Calculated properties

LC-ωPBE-D3(BJ)/SMD//B3LYP-D4 run on hydrolysis of the Si–N bond in the silicon nitride cluster model SiF3-NHSiH3 by water in aqueous solution, +6 explicit H2O, pure H2O, associative, not the lowest path found (remark: this method missed its lab check; rough, as a constrained structure stands in for a saddle; ωB97M-V's Si-N barriers are far below those from measured etch rates) finished: activation free energy at 25 °C (largest rise from the reactants or any earlier minimum) = 29.2 kJ/mol
LC-ωPBE-D3(BJ)/SMD//B3LYP-D4 run on HF2⁻-driven scission of the Si–P bond of Si(OH)3–PH2, a cluster model of P-doped silicon, in aqueous solution, explicit solvation by 3 further H2O, 1 mol dm⁻³ etchant, associative mechanism as an alternative to the lowest route found (remark: this method missed its lab check) finished: activation free energy at 25 °C (largest rise from the reactants or any earlier minimum) = 53.3 kJ/mol
r2SCAN-D4/SMD//B3LYP-D4 run on Al-N bond breaking by H3PO4(aq) in AlN modeled as an AlF2(H2O)-NHAl(OH)2(H2O) cluster, plus 3 explicit H2O, etchant conc. 1 M, route beginning with attachment of the incoming group to the metal (remark: this method missed its lab check; rough, as its top isn't a saddle; the metal has fewer neighbors than in many solids, so may react far more easily than its film; the metal may hold too few waters; ωB97M-V's barriers on metals are below measured ones; forms with a further bridge, which can be much lower, were left out) finished: activation free energy at 25 °C (largest rise from the reactants or any earlier minimum) = 55.6 kJ/mol, log10(k_Eyring/s⁻¹) per bond at 25 °C with 1 mol/L etchant = 3.0
r2SCAN-D4/SMD//B3LYP-D4 run on the aqueous cleavage of the Si-Si bond of SiF3-SiH(SiH3)2 (a cluster model of silicon) by HF, 3 further explicit waters, etchant at 1 mol/L, associative path (remark: this method missed its lab check; B3LYP-D4 and ωB97M-V disagree, so the saddle may be misplaced; a lower path may exist) finished: activation free energy at 25 °C (largest rise from the reactants or any earlier minimum) = 77.6 kJ/mol, log10(k_Eyring/s⁻¹) per bond at 25 °C with 1 mol/L etchant = -0.8
LC-ωPBE-D3(BJ)/SMD//B3LYP-D4 run on HF/H3O⁺ cleavage of the Si–H bond of the silicon model cluster Si(SiH3)2(OH)–H in water, 3 more waters included explicitly, 1 mol dm⁻³ etchant with its components already associated, proceeds associatively (remark: this method missed its lab check) finished: activation free energy at 25 °C (largest rise from the reactants or any earlier minimum) = 71.1 kJ/mol, log10 k (Eyring, per bond, k in s⁻¹, 25 °C, 1 M preassociated etchant) = 0.3
r2SCAN-D4/SMD//B3LYP-D4 run on the aqueous cleavage of the Si-Ge bond of SiH2-Ge on an edge of a ten-atom cage cut from silicon and capped with H, as on a (100) face, with Si elsewhere (a cluster model of SiGe) by water, 3 further explicit waters, in pure water, direct path with no adduct (remark: this method missed its lab check; ωB97M-V's barriers for Ge and SiGe are far above those from measured etch rates) finished: activation free energy at 25 °C (largest rise from the reactants or any earlier minimum) = 91.1 kJ/mol, log10(k_Eyring/s⁻¹) per bond at 25 °C in pure water = -3.2
ωB97M-V/SMD//B3LYP-D4 run on aqueous HF2⁻ attack on the Si-H bond of Si(SiH3)2(OH)-H, a cluster model of silicon, in the presence of NH4⁺, 3 more waters included explicitly, 1 mol dm⁻³ etchant with its components already associated, proceeds associatively (remark: this method missed its lab check) finished: activation free energy at 25 °C (largest rise from the reactants or any earlier minimum) = 72.3 kJ/mol, log10 k (Eyring, per bond, k in s⁻¹, 25 °C, 1 M preassociated etchant) = 0.1
ωB97M-V/C-PCM//B3LYP-D4 run on aqueous cleavage of the Si-As bond of SiH2(OH)-AsH2 (a cluster model of arsenic-doped silicon) by HF2⁻ with NH4⁺, with 3 extra waters treated explicitly, 1 mol L⁻¹ preassembled etchant, via an associative path other than the lowest path identified (remark: this method missed its lab check) finished: activation free energy at 25 °C (largest rise from the reactants or any earlier minimum) = 64.2 kJ/mol